DFT results

| crystal | space group | method | calculated energy band gap [eV] |
|---|---|---|---|
| Ag3AsS4 (silver tetrathioarsenate) | Pmn2_1 | HSE06 hybrid DFT | 1.65 |